According to r2SCAN meta-GGA, tetragonal Sc₅GeS₄ in I4/m, no. 87 has a formation energy of -1.9 eV/atom.
According to r²SCAN with HSE06 band edges, a Li atom occupying a Mg lattice site in tetragonal Mg₂NF in I4₁/amd, no. 141 (remark: further charges may be stable) has an emission linewidth at 300 K for electron capture by the 0 charge state of 0.62 eV.
According to r²SCAN+rVV10 with HSE06 band edges, Li on Mg's site in SrMg2Bi2 in P-3m1 (in the growth that favours it most) has a ΔHf (EF = E_VBM + Eg/2) of -0.05 eV.
According to HSE06 hybrid DFT, a (100)-oriented surface of monoclinic ZnInVF₆ in C2, no. 5 (top layer half a plane of F, then half a plane of F and F, from the bulk band edges) has an ionisation energy of 6.8 eV.
According to r²SCAN+rVV10 with HSE06 band edges, S vacancy in W3Se4S2 in P-6m2 (remark: further charges may be stable; The perfect crystal gains by a distortion that a defect or a carrier set off in another calculation, so it is probably unstable at 0 K, and these numbers are for the undistorted form) has a zero-phonon line energy E_ZPL for capture of a hole by the defect with charge -1 of 0.90 eV, a Franck-Condon shift dFC for capture of a hole by a center of charge -1 of 0.10 eV, an avg. phonon energy (h⁺ capture at q = -1) of 22 meV, a Huang–Rhys factor (lower bound) for hole capture in the -1 charge state of 4.3, a classical barrier for nonradiative hole capture in charge state -1 of 1.67 eV and a free-to-bound emission peak (radiative hole capture, initial q = -1) of 0.80 eV.
At the r²SCAN+rVV10 level, a (11-21)-oriented surface of trigonal YbMg₂Sb₂ in P-3m1, no. 164 (top layer Mg, then Sb) shows a work function φ of 4.2 eV.
According to r2SCAN meta-GGA, a (101)-oriented surface of scheelite CaWO₄ (top layer CaO, then O) has an O surface-atom displacement along the outward normal, referenced to the slab center of 0.16 Å and a Ca surface-atom displacement along the outward normal, referenced to the slab center of -0.30 Å.
According to r2SCAN meta-GGA, a (101)-oriented surface of tetragonal NdAu₂Ge₂ in I4/mmm, no. 139 (top layer half a plane of Nd, then Au) has a γ_surf of 0.9 J m-2.
At the r2SCAN meta-GGA level, a dilute Mn solute in HfRh in Pm-3m (remark: it replaces Hf) shows an E_sol at the solubility limit of 0.10 eV, a change in volume on solute incorporation of -4.6 Å³ per solute atom and a magnetic moment m of the solute of 4.2 μ_B.
According to r²SCAN with HSE06 band edges, a Be atom occupying a B lattice site in cristobalite-type BAsO₄ in I-4, no. 82 (at the defect's most favorable μ limit) (remark: further charges may be stable) has a ΔHf (EF = E_VBM + Eg/2) of 0.55 eV.
At the r²SCAN with HSE06 band edges level, Li on Ca's site in CaZn(CO3)2 in R-3 (in the growth that favours it most) (remark: further charges may be stable) shows a ΔHf (EF = E_VBM + Eg/2) of -0.28 eV.
According to r2SCAN meta-GGA, the (100) surface of BaCaAg in P21/c (ending in Ba over Ag) has a γ_surf of 0.4 J m-2.
At the PBE0 level, a La atom occupying a Zr lattice site complexed with a H interstitial defect in monoclinic ZrO₂ shows a pairing energy for La_Zr[0] + Hᵢ[1+] -> (La_Zr-Hᵢ)[1+] (positive = bound) of 0.17 eV, a pairing energy for La_Zr[1-] + Hᵢ[1+] -> (La_Zr-Hᵢ)[0] (positive = bound) of 0.39 eV and a pairing energy for La_Zr[1-] + Hᵢ[1-] -> (La_Zr-Hᵢ)[2-] (positive = bound) of 0.13 eV.
At the r2SCAN meta-GGA level, the (100) surface of Gd2CuO4 in Cmce (ending in half a plane of CuO2 over Gd) shows a site-projected magnetic moment of the outermost Cu atoms of 0.42 μ_B and a site-projected magnetic moment of the outermost Gd atoms of 6.83 μ_B.
At the r2SCAN meta-GGA level, B migration by the interstitial mechanism in Cu2O in Pn-3m (cuprite, charge -1) (remark: The program warned of excitonic_instability at the lowest form or on the highest hop, so an electronic state may not be the lowest; The lowest form's or the saddle's largest moves, in the smaller cell and then in HSE06, add up to over 0.8 Å, so HSE06's value is less sure) shows a 3D migration barrier of 2.01 eV.
According to r²SCAN with HSE06 band edges, an O antisite on the F site in rhombohedral Na₃Ag₃W₂O₆F₆ in R-3, no. 148 (remark: further charges may be stable) has an acceptor ionization energy (1-/0) of 1.28 eV and an E_CBM - E(1-/0) of 2.74 eV.